DFT results

* hydroxylated (-111) facet of monoclinic HfO2 carrying 2.3 terminal OH per nm², 2.3 bridging OH per nm² and 2.3 H2O per nm², etch step *Hf + *OH + HF(g) → *Hf-F + H2O(g) (HF turning OH into H2O), 1.31 nm^2 surface supercell: HSE06-D3(BJ)//r²SCAN+rVV10 (remark: not checked against measurements) Ea from the adsorbed state 0.16 eV, transition state energy with respect to the separated reactants -0.62 eV, transition-state energy relative to the adsorbed products 0.75 eV
* a-InGaZnO4 surface, OH coverage 6.9 nm⁻², reaction O-H* + Ta(NtBu)(NEt2)3 → O-Ta(NtBu)(NEt2)2* + HNEt2 (first ligand exchange), periodic surface cell, 1.16 nm²: r²SCAN+rVV10 (remark: this method missed its lab check on barriers; crowded by its periodic images; one patch of a glass that a learned potential made) Ea from the adsorbed state 0.17 eV, ETS relative to separated reactants -1.43 eV, energy barrier of the reverse surface reaction, from adsorbed products 0.18 eV
* 4H-SiC(0001) surface with one OH group bonded to each topmost Si, reaction O-H* + MoCl5 → O-MoCl4* + HCl, simulation cell cross-section 0.98 nm²: HSE06-D3(BJ)//r²SCAN+rVV10 (remark: r2SCAN+rVV10 missed its lab check on barriers; a higher saddle may lie on the way; on the hexagonally stacked one of this polytype's two terraces) activation barrier relative to the adsorbed state 0.73 eV, ETS relative to the separated reactants 0.12 eV
* clean Si(001)-2×1, with one P atom just under the site, reaction PH3(g) → PH2* + H* (dissociative adsorption) at the two atoms of one dimer (bare Si and bare Si), 2.36 nm² cell: rev-vdW-DF2//r²SCAN+rVV10 (remark: r2SCAN+rVV10 missed its lab check on barriers; the adsorbed state is at another site) Ea from the adsorbed state 0.70 eV
* Si(111) covered by 1 ML H (one per top Si atom), etch step (*Si)SiF3 + HCl(g) → *SiH + SiClF3(g) (HCl breaking the last Si-Si back bond; once the site has reacted with 2 HF), 1.15 nm^2 surface supercell: r²SCAN+rVV10 (remark: this method missed its lab check on barriers; a higher saddle may lie on the way; other bonds change too) Ea from the adsorbed state 1.75 eV, transition state energy with respect to the separated reactants 1.56 eV, transition-state energy relative to the adsorbed products 2.18 eV
* a-SiO2 surface, OH coverage 4.1 nm⁻², reaction O-H* + O-Si(nPr)(OMe)2* → (O)2Si(nPr)(OMe)* + MeOH (later ligand exchange; following O-H* + Si(nPr)(OMe)3 → O-Si(nPr)(OMe)2* + MeOH; the grafted Si is bonded to one O of the surface), periodic surface cell, 1.45 nm²: HSE06-D3(BJ)//r²SCAN+rVV10 (remark: r2SCAN+rVV10 missed its lab check on barriers; one patch of a glass that a learned potential made; the saddle covers only part of the step) ΔE‡ 1.37 eV, energy barrier of the reverse surface reaction, from adsorbed products 0.97 eV
* Si(110) with H termination away from the reaction site, reaction Br* + H* → HBr(g) (recombinative desorption) at two bonded surface atoms (Ge-Br and Ge-H), periodic surface cell, 1.25 nm²: rev-vdW-DF2//r²SCAN+rVV10 (remark: r2SCAN+rVV10 missed its lab check on barriers) ΔE‡ 1.77 eV, energy barrier of the reverse surface reaction, from adsorbed products 0.05 eV, overall activation energy, largest rise from any state to a later one, with desorption included 2.02 eV
* clean W(110) surface, reaction ZrCp(NMe2)3 → Zr(C5H5)(NMe2)2* + NMe2* (ZrCp(NMe2)3 = (cyclopentadienyl)tris(dimethylamido)zirconium), simulation cell cross-section 1.13 nm²: RPBE//r²SCAN+rVV10 (remark: r2SCAN+rVV10 missed its lab check on barriers; crowded by its periodic images; the adsorbed molecule has a nearly broken bond) activation barrier relative to the adsorbed state 1.10 eV
* amorphous Al2O3 with 7.2 OH per nm², carrying the product of O-H* + WF6 → O-WF5* + HF, reaction WF5* + H2 → WHF4* + HF, 1.11 nm² cell: HSE06-D3(BJ)//r²SCAN+rVV10 (remark: not checked against measurements; one patch of a glass that a learned potential made; the precursor's own reaction is doubtful; the slab has a lower form) activation barrier relative to the adsorbed state 1.73 eV, ETS relative to the separated reactants 1.58 eV, energy change of reaction from isolated reactants to adsorbed products 0.51 eV, overall energy change of reaction from isolated reactants to isolated products 1.33 eV, ΔE_des (gaseous product) 0.82 eV
* amorphous Hf2Si2O5N2, reaction Hf-N + NH3 → Hf-NH2 + H-N of one molecule with one Hf-N bond, at one 2 Å bond picked as typical, with the attacked Hf bonded to 5 O and 1 N, and the leaving N to 2 Si and 1 Hf at angles of 100° and 139° to the bond: PBE0-D3(BJ) on r²SCAN+rVV10 geometries (remark: barely checked against measurements; a learned potential made the glass; other bonds change too; probably about 0.2 eV too low, to judge by coupled cluster on molecules; the search is unsure in glasses with a metal; includes the molecule's move from another atom, where it may react more easily; the attacked bond doesn't fully break; a higher saddle may lie on the way) E_act with respect to the molecule's most favorable state next to the bond 1.43 eV
* Cu2O(100) with 5.6 bridging OH per nm² (a model of copper's native oxide), reaction Ru(dmpd)2 → C14H21Ru* + H* (by C-H scission; Ru(dmpd)2 = bis(2,4-dimethylpentadienyl)ruthenium), 1.43 nm² cell: rev-vdW-DF2//r²SCAN+rVV10 (remark: r2SCAN+rVV10 missed its lab check on barriers) activation barrier relative to the adsorbed state 1.43 eV, ETS relative to the separated reactants 0.68 eV
* TiN (100), bare, reaction [C4H11O3Si]* + Ru(tmm)(CO)3 → [C4H11O3Si]Ru(tmm)(CO)2* + CO (Ru(tmm)(CO)3 = tricarbonyl(trimethylenemethane)ruthenium) at a full inhibitor layer of butyltrihydroxysilane (bound by Si(nBu)(OH)3 → SiC4H11O3* + ½ H2; 5.6 per nm²), simulation cell cross-section 1.78 nm²: rev-vdW-DF2//r²SCAN+rVV10 (remark: not checked against measurements; from a constrained structure, not a true saddle; its electronic state is in doubt) activation barrier relative to the adsorbed state 8.42 eV
* hydroxylated m-ZrO2(-111) surface (4.5 bridging OH/nm²), reaction HfCl4 → HfCl3* + Cl*, simulation cell cross-section 1.33 nm²: HSE06-D3(BJ)//r²SCAN+rVV10 (remark: r2SCAN+rVV10 missed its lab check on barriers; an unconfirmed saddle; includes a rearrangement of the surface; the saddle may be that of another motion) activation barrier relative to the adsorbed state 1.34 eV
* amorphous-phase Zn2SiO4, reaction Si-O + H2O → Si-OH + H-O of one molecule with one Si-O bond, single site picked for low TS energy, d(Si–O) = 1.6 Å, attacked Si coordination 4 O, leaving O coordination 1 Si + 1 Zn, ∠Si–O–Zn = 109°: r²SCAN+rVV10 (remark: barely checked against measurements; a learned potential made the glass; other bonds change too; probably about 0.2 eV too low, to judge by coupled cluster on molecules; the search is unsure in glasses with a metal; the highest of 2 saddles; includes the molecule's move from another atom, where it may react more easily) E_act with respect to the molecule's most favorable state next to the bond 0.78 eV
* (0001) surface of β-Si3N4 with 6.0 NH2 nm⁻² and 6.0 NH nm⁻², etch step (*N)2(*NH)Si(NH2) + H2O(g) → (*N)(*NH)Si(NH2)(OH) + *NH (H2O breaking the Si-N back bond (to *N)), 1.50 nm^2 surface supercell: ωB97M-V//r²SCAN+rVV10 (remark: r2SCAN+rVV10 missed its lab check on barriers; the saddle may be that of another motion) Ea from the adsorbed state 2.35 eV, transition state energy with respect to the separated reactants 1.91 eV, reverse activation barrier, Ea,rev 0.94 eV
* (110) surface of RuAl with 1.0 terrace Cl per nm², etch step *AlCl2 + *Cl → AlCl3(g) (the Al is an adatom, and takes Cl from the terrace), 1.00 nm^2 surface supercell: rev-vdW-DF2//r²SCAN+rVV10 (remark: not checked against measurements; its electronic state is in doubt; r2SCAN+rVV10's magnetism here may be an artefact) kinetic barrier 0.25 eV, transition-state energy relative to the adsorbed products 0.11 eV, overall energy barrier, desorption included (largest energy rise from any state to any later state) 2.40 eV
* Rh(111) + 1.0 Cl nm⁻² (terrace), etch step *RhCl2 + *Cl → RhCl3(g) (the Rh is an adatom, and takes Cl from the terrace), 0.99 nm^2 surface supercell: RPBE//r²SCAN+rVV10 (remark: not checked against measurements; a higher saddle may lie on the way; its electronic state is in doubt; r2SCAN+rVV10's magnetism here may be an artefact) kinetic barrier 0.42 eV, transition-state energy relative to the adsorbed products 0.06 eV
* amorphous Ta2O5 with 4.7×10¹⁴ OH/cm², reaction OH* + AcOH → OAc* + H2O (AcOH = acetic acid), simulation cell cross-section 1.27 nm²: ωB97M-V//r²SCAN+rVV10 (remark: r2SCAN+rVV10 missed its lab check on barriers; an approximate top, which may be no true saddle; one patch of a glass that a learned potential made; the slab has a lower form) activation barrier relative to the adsorbed state 0.44 eV, ETS relative to the separated reactants -1.10 eV
* clean Ir(111) surface, reaction BuSH → C4H9S* + H* (by C-H scission; BuSH = butanethiol), simulation cell cross-section 1.02 nm²: rev-vdW-DF2//r²SCAN+rVV10 (remark: r2SCAN+rVV10 missed its lab check on barriers) activation barrier relative to the adsorbed state 0.78 eV, ETS relative to the separated reactants -0.87 eV
* amorphous-phase GeO2, reaction Ge-O + H2O → Ge-OH + H-O of one molecule with one Ge-O bond, 3-bond average, typical sites: r²SCAN+rVV10 (remark: barely checked against measurements; a learned potential made the glass; probably about 0.2 eV too low, to judge by coupled cluster on molecules; at some sites the attacked bond doesn't fully break; at some sites it includes the molecule's move from another atom, where it may react more easily) E_act with respect to the molecule's most favorable state next to the bond 1.37 eV
* fluorinated wurtzite ZnO(10-10) with 11.9 F/nm², ligand transfer F* + Al(C2H5)3 → C2H5* + AlF(C2H5)2, which hands C2H5 to a top Zn atom (originally bonded to 4 F and 1 O), 1.34 nm^2 surface supercell: rev-vdW-DF2//r²SCAN+rVV10 (remark: r2SCAN+rVV10 missed its lab check on barriers; a higher saddle may lie on the way; a lower path may exist; a structure isn't fully relaxed; its electronic state is in doubt; the surface is metastable, as it has a lower form) Ea from the adsorbed state 0.09 eV